Simulation summary

the reaction Ru(C2H5)Cp(CO)* → Ru(C2H5)(Cp)* + CO* on Ru(10-15) by r²SCAN+rVV10//rev-vdW-DF2 (remark: the same calculation in rev-vdW-DF2 missed its lab check; an adsorbate's ring lies on the surface, and has nearly left its metal) -> intrinsic activation energy of the surface step, from the adsorbed reactant 0.11 eV
RhO(CH2CHCH2)* → RhO* + CH2CHCH2* on Rh(100) by optB88-vdW//rev-vdW-DF2 (remark: the same calculation in rev-vdW-DF2 missed its lab check) -> intrinsic activation energy of the surface step, from the adsorbed reactant 0.29 eV
surface reaction CH3CH2I_ads → C2H5_ads + I_ads on Ir(111) with 4.8 × 10¹⁴ cm⁻² of preadsorbed I, 1.03 nm² of surface per periodic cell by rev-vdW-DF2 (remark: this method missed its lab check on clean surfaces' barriers; further bonds break past the saddle) -> intrinsic activation energy of the surface step, from the adsorbed reactant 0.32 eV, reverse activation barrier from the separately adsorbed products 0.96 eV, difference in gas-referenced transition-state energy between the covered and clean surfaces (covered − clean) 0.69 eV
H transfer to the surface, Mo((CH3)3CN)2(N(CH3)2)2* → Mo((CH3)3CN)2(CH3NCH2)(N(CH3)2)* + H*, on the (321) surface of molybdenum carrying 5.4 preadsorbed CO per nm², 1.67 nm² of surface per periodic cell by r²SCAN+rVV10//rev-vdW-DF2 (remark: the same calculation in rev-vdW-DF2 missed its lab check on clean surfaces' barriers; the barrier may be far too high, as the path may not begin at the reactant's lowest pose) -> intrinsic activation energy of the surface step, from the adsorbed reactant 1.11 eV, ETS relative to the gas-phase reactant -2.65 eV